Computed values

| formula | symmetry | system | theory | remark | result |
|---|---|---|---|---|---|
| GaN (10-10) surface, otherwise clean | - | reaction NH3(g) + CH3* → NH2* + CH4(g) (exchange with a surface group; the molecule's H atom bonds to the surface group's C atom, and the rest of the molecule stays on the surface) at a surface B atom next to N, next to an H-covered N atom, in-plane cell area 1.32 nm² | ωB97M-V//r2SCAN+rVV10 | not checked against measurements | adsorption energy before reaction (negative if bound) -1.65 eV; reaction energy (from the separated reactants to the separated products) -0.73 eV; reaction energy (from the separated reactants to the adsorbed products, before desorption) -1.05 eV; desorption energy of the gaseous product 0.32 eV |
| hydroxylated m-HfO2(-111) (2.3 terminal OH and 2.3 μ-OH per nm²) | - | those unreacted O-H bonds that were held in place (4 per cell) around the step O-H* + AlMe3 → O-AlMe2* + CH4, 1.3 nm² surface cell | finite-field PBEsol | not checked against measurements; each bond is taken as a local mode | summed infrared intensity of their stretches (before the step, field normal to the surface) 104 km/mol |
| octafluorocyclobutane adsorbed on bare wurtzite ZnO(10-10) | - | associative (non-dissociative) adsorption at 0.75 nm⁻² | RPBE-D3//r2SCAN+rVV10 | not checked against measurements | adsorption energy (negative if bound) -0.34 eV |
| amorphous Ga-Zn mixed oxide with a molar Ga-to-Zn ratio of 1:5 | - | O atom (bonded to 4 Zn; 3.10 Å from the defect) at an O vacancy holding two H (charge +2; as one H on metal and a hydroxyl; the missing O was bonded to 4 Zn; nearest metals Zn at 1.9 Å, Zn at 1.9 Å, Zn at 2.3 Å, Zn at 2.9 Å and Zn at 3.1 Å) | r2SCAN | not checked against measurements; a learned potential made the glass; without the cell's charged background, about 0.2 eV higher per unit of positive charge; with the core hole its sign may differ | initial-state O 1s binding-energy shift (relative to its element's mean in the defect-free film) -0.06 eV; initial-state O 1s binding-energy shift (relative to the same atom without the defect) 0.04 eV |
| HfZrO4 | Pc | complex formed by aluminum at the hafnium position and tungsten at the hafnium position, polar orthorhombic phase, Hf and Zr in alternate (001) planes, charge +1, atom: W with 7 O at 1.84 to 2.24 Å, part of the defect | HSE06 ΔSCF on r2SCAN geometries | such values missed their lab check, which had only other elements | core-level W 4f binding-energy shift (relative to W on Hf's site at charge +2) -0.34 eV |
| amorphous Ga-Zn mixed oxide with a molar Ga-to-Zn ratio of 1:2 | - | O atom (neighbours Ga at 1.83 Å (which has 4 O), Ga at 1.89 Å (4 O), Zn at 1.93 Å (4 O)), no defects, quench #3, broadening = 1 eV, energy calibrated to expt. ZnO peak | r2SCAN with a full core hole | not checked against measurements; a learned potential made the glass | peak cross-section of the O K-edge absorption (1st of 3 peaks) 0.88 Mb; peak cross-section of the O K-edge absorption (2nd of 3 peaks) 1.06 Mb; peak cross-section of the O K-edge absorption (3rd of 3 peaks) 0.41 Mb |
| clean bixbyite In2O3(111) surface | - | etch step *InF + HF(g) → *InF-F + H (on 1 O) (HF splitting its H-F bond; once the site has reacted with 1 HF), cell area 1.78 nm² | r2SCAN+rVV10 | not checked against measurements; no saddle was found; the barrier from the intact adsorbed state is unknown | activation barrier (from the start of the path) 0.00 eV |
| hexagonal La2O3 | P-3m1 | Bi on La's site, net spin 1 μB at charge +1 and 0 μB at charge 0 | HISS | one charge is never the lowest (negative U); such values missed their lab check | vertical emission energy if radiative (electron capture at charge +1) 3.52 eV; vertical photoionization energy (electron release from charge 0) 5.56 eV |